Formula & Space group & Case & Theory & Remark & Result \\
\hline
a 4-atom Ni cluster on W(110), with half a layer of O in threefold hollows (2×1) & - & unreacted with the surface & r²SCAN+rVV10 & this method missed its lab check; a larger cell may hold a lower, longer shape; rests on an intact structure that is metastable against reacting with the surface & flat-lying to heaped or upright conversion energy 0.80 eV \\
α-cristobalite SiO$_2$(101) with 4.9 Q³ silanols/nm² & - & N atom (in C7H12HfNO; bonded to 2 C and Hf) of the adsorbed product of the step O-Hf(C5H5)(NMe2)2* + H2O → O-Hf(C5H5)(NMe2)(OH)* + HNMe2 (earlier: HfCp(NMe2)3 binds at O-H and loses NMe2 as HNMe2), adsorbed at an areal density of 0.61/nm² & r²SCAN ΔSCF on r²SCAN+rVV10 geometries & not checked against measurements; the product may have lower forms & core-level shift of N 1s, referenced to N bonded to 2 C and Hf in isolated HfCp(NMe2)3, mean of 3 such atoms 0.60 eV; initial-state contribution to the N 1s core-level binding-energy shift relative to N bonded to 2 C and Hf in gaseous HfCp(NMe2)3, averaged over 3 such atoms 1.09 eV; final-state (screening) part of the N 1s shift relative to N bonded to 2 C and Hf in gaseous HfCp(NMe2)3, a mean over 3 such atoms -0.49 eV \\
BN & F-43m & interstitial O, neutral & PBEsol (partly with r²SCAN force constants) + T-matrix & not checked against measurements; from a small supercell, whose images affect the defect strongly & lowest resonant phonon-scattering frequency, sharp or broad, from the scattering phase shifts 6.7 THz \\
hexagonal La2O3 & P-3m1 & Zr on La's site next to a vacancy of La, charge -2 & r²SCAN & such values missed their lab check & O 1s E$_B$(defective) − E$_B$(pristine) in the initial-state picture for an atom 1.4 Å from the defect centre -0.12 eV; O 1s E$_B$(defective) − E$_B$(pristine) in the initial-state picture for an atom 1.9 Å from the defect centre -0.23 eV; O 1s E$_B$(defective) − E$_B$(pristine) in the initial-state picture for an atom 3.0 Å from the defect centre 0.04 eV; initial-state O 1s core-level binding-energy shift relative to the perfect crystal (single atom 3.1 Å from the defect center, lower value of the 2 inequivalent sites at that distance) -0.48 eV; initial-state ΔE$_B$(O 1s) w.r.t. perfect crystal (one atom at r = 3.1 Å from defect center, higher-valued of 2 site types at this r) 0.06 eV; O 1s E$_B$(defective) − E$_B$(pristine) in the initial-state picture for an atom 3.6 Å from the defect centre -0.45 eV \\